Computed values

monoclinic ZrO2 [P21/c], Sc_Zr–H_i pair, charge -1, spin 1/2, about C1 symmetry, nucleus: Zr with 7 O at 2.09 to 2.26 Å, 3.35 Å from the atom with the most spin by HSE06 (remark: hardly checked against measurements for such a metal; this charge is never the stable one; the orbital term is left out, and may be large; the isotropic part lacks core polarization) → axial hyperfine parameter b of ⁹¹Zr (defined by A∥ = a + 2b) -5.36 MHz
ordered Hf0.5Zr0.5O2 [Pc], Y_Hf defect, polar orthorhombic phase, Hf and Zr in alternate (001) planes, charge 0, spin 1/2, about C1 symmetry, nucleus: Zr with 7 O at 2.05 to 2.23 Å, 3.16 Å from the atom with the most spin by r2SCAN on HSE06 geometries (remark: a lower, rearranged state exists; the defect's images may have set the spin's place; the isotropic part lacks core polarization; in a test radical the isotropic part was over 25% off the all-electron value) → axial hyperfine parameter b of ⁹¹Zr (defined by A∥ = a + 2b) -0.41 MHz